DFT results

Compound	Symmetry	System	Functional	Result
Pd6Ge5Sb	P21/m	-	r2SCAN	theoretical density 9.18 g/cc; energy above the lowest-energy combination of other phases 26 meV per atom; crystal binding energy relative to isolated atoms 4.27 eV per atom; total DOS at the Fermi energy 0.29 per eV per atom
MnTiO3	R3c	ion: Cu, by: interstitial, directions: 1	a learned potential (on structures that it relaxed and DFT didn't)	MLFF-predicted migration energy E_m of Cu_i along the easiest route 0.19 eV
Cs9AsTe3	P2/m	-	HSE06	calculated E_gap 0.81 eV
Co2ZrSi2(0 0 1) slab	I4/mmm	spin polarization neglected	r2SCAN	workfunction 3.45 eV
marcasite LiO2	Pnnm	-	r2SCANh	calculated E_gap 1.66 eV
DyAl3C3	Pnma	(001) surface	r2SCAN+rVV10	surface formation energy 1.94 J/m2
Fe11CrC12O36	P-1	-	r2SCAN+U	rigidity modulus 36 GPa; Young's modulus 98 GPa
Ca4Ge2S3	P-3m1	-	HSE06	calculated E_gap 0.81 eV